{"formula": "YLiB₄H₁₆", "sg": "P4̄2m", "case": "Fᵢ× center, supercell size: 44 atoms, reference: pure elements", "xc": "r2SCAN+D3(BJ)", "formation energy E_f [eV]": -0.72}
{"formula": "VMoS₂Se₂", "sg": "P6̄m2", "case": "Se_Mo× center, supercell size: 24 atoms, reference: pure elements", "xc": "rev-vdW-DF2", "formation energy E_f [eV]": 5.12}
{"formula": "SnGa₂Y₅", "sg": "Fmmm", "case": "V_Y× center (14-fold site), supercell size: 32 atoms, reference: pure elements", "xc": "DFT-HSE06", "remark": "doubtful: it includes the strain energy of another functional's geometry", "formation energy E_f [eV]": 1.49}
{"formula": "Ru2CoCu2Al5", "sg": "P4mm", "case": "neutral Al-on-Ru antisite (next to 8 Al, 1 Co and 5 Ru), 40-atom cell, from the pure elements", "xc": "PET-OMat-S (machine-learned potential)", "formation energy E_f [eV]": 0.52}
{"formula": "Zr3PdCu2Al3", "sg": "P31m", "case": "neutral Zr-on-Cu antisite, 27-atom cell, from the pure elements", "xc": "DFT-PBEsol", "formation energy E_f [eV]": 2.43}
{"formula": "orthorhombic Sr2Si", "sg": "Pnma", "case": "neutral Sr vacancy (3-fold site), 24-atom cell, Sr-rich", "xc": "PET-OMat-S (machine-learned potential)", "formation energy E_f [eV]": 1.95}
{"formula": "Zr4InN3", "sg": "P63/mmc", "case": "neutral In interstitial, 48-atom cell, from the pure elements", "xc": "DFT-HSE06", "remark": "doubtful: it includes the strain energy of another functional's geometry", "formation energy E_f [eV]": 4.30}
{"formula": "AuSbTe₂", "sg": "Cmmm", "case": "Sb_Te× center, supercell size: 32 atoms, reference: pure elements", "xc": "DFT-r2SCAN", "remark": "doubtful", "formation energy E_f [eV]": -0.11}
{"formula": "MgPd2Ag", "sg": "P4/mmm", "case": "neutral Mg vacancy, 32-atom cell, from the pure elements", "xc": "DFT-r2SCAN", "formation energy E_f [eV]": 3.00}
{"formula": "NiTi₄Zr₃Si₈", "sg": "Pm", "case": "V_Si× center (site 4 of 8), supercell size: 32 atoms, reference: pure elements", "xc": "DFT (LDA)", "remark": "doubtful: it includes the strain energy of another functional's geometry", "formation energy E_f [eV]": 2.98}
{"formula": "Nb₅TaAs₃P₃", "sg": "Imm2", "case": "V_Nb× center (site 2 of 5), supercell size: 48 atoms, reference: pure elements", "xc": "DFT-HSE06", "remark": "doubtful: it includes the strain energy of another functional's geometry", "formation energy E_f [eV]": 4.76}
{"formula": "ScInN2", "sg": "Pmmm", "case": "neutral N vacancy (next to 6 Sc), 24-atom cell, from the pure elements", "xc": "r2SCAN+D3(BJ)", "formation energy E_f [eV]": 5.01}
{"formula": "ordered Cs₀.₅Na₀.₅C", "sg": "Pbcm", "case": "V_Na× center, supercell size: 32 atoms, reference: pure elements", "xc": "SevenNet-0 (machine-learned potential)", "formation energy E_f [eV]": 1.25}
{"formula": "WB₄", "sg": "P6₃/mmc", "case": "Bᵢ× center, in the tungsten-rich limit, using a cell of 40 atoms", "xc": "DFT-HSE06", "remark": "doubtful: it includes the strain energy of another functional's geometry", "formation energy E_f [eV]": 4.20}
{"formula": "V₂Nb₃CN₄", "sg": "P3m1", "case": "Vac_N× center (site 2 of 4), supercell size: 40 atoms, reference: pure elements", "xc": "PET-MAD-S 1.6 (machine-learned potential)", "formation energy E_f [eV]": 3.59}
{"formula": "CoMnP₆", "sg": "C2/m", "case": "V_Mn× center, supercell size: 32 atoms, reference: pure elements", "xc": "DFT (LDA)", "remark": "doubtful: it includes the strain energy of another functional's geometry", "formation energy E_f [eV]": 3.78}